Calculated properties

Within DFT (PBEsol), orthorhombic TiCo6Al6 (Immm, No. 71) is found to have a net magnetic moment μ of 0.25 μB per atom.
orthorhombic CoNiAgCu (Pmm2, No. 25) was studied in r2SCAN+rVV10, where its net magnetic moment μ equals 0.60 μB per atom.
Re2SSeTe2 (R3m) was studied in PBEsol+SOC, where its net magnetic moment μ equals 0.01 μB per atom.
tetragonal RuCu4Ni4 (I4/mmm, No. 139) was studied in HSE06 hybrid DFT, where its net magnetic moment μ equals 0.59 μB per atom.
Within r2SCAN+SOC, TaCo4Al3 (I4/mmm) is found to have a net magnetic moment μ of 0.28 μB per atom.
hexagonal Co3Ni (P63/mmc, No. 194) (at 8 GPa) was studied in PBEsol+SOC, where its net magnetic moment μ equals 1.35 μB per atom.
Within TASK, Pr2Zr2O5S2 (I4/mmm) (at 2.5 GPa) is found to have a net magnetic moment μ of 0.36 μB per atom.
Within LDA (VWN), tetragonal Fe2CoNi (P4/mmm, No. 123) (-3% biaxial strain in the (110) plane) is found to have a net magnetic moment μ of 1.87 μB per atom.
Within DFT (PBEsol), cubic Mn2FeAs (F-43m, No. 216) (+3% biaxial strain in the (110) plane) (remark: doubtful) is found to have a net magnetic moment μ of 0.75 μB per atom.
Within HSE06 hybrid DFT, rhombohedral LiCrSe2 (R-3m, No. 166) is found to have a net magnetic moment μ of 0.75 μB per atom.
Within r2SCAN meta-GGA, orthorhombic MnAu5 (Pmmn, No. 59) (spins ferromagnetic) is found to have a net magnetic moment μ of 0.75 μB per atom.
rhombohedral OsNiF6 (R-3, No. 148) was studied in PBEsol+U, where its net magnetic moment μ equals 0.50 μB per atom.
tetragonal Ca2CrO4 (I4/mmm, No. 139) (spins alternating (110) planes) was studied in r2SCAN meta-GGA, where its net magnetic moment μ equals 0.00 μB per atom.
Within r2SCAN meta-GGA, monoclinic Na2AlNiO4 (P2/m, No. 10) (at 4 GPa) (remark: not the ground state) is found to have a net magnetic moment μ of 0.00 μB per atom.
rhombohedral NiSnCl6 (R-3, No. 148) was studied in HSE06 hybrid DFT, where its net magnetic moment μ equals 0.25 μB per atom.
tetragonal Hf3TaFe4 (P4/mmm, No. 123) was studied in DFT (PBEsol), where its net magnetic moment μ equals 0.12 μB per atom.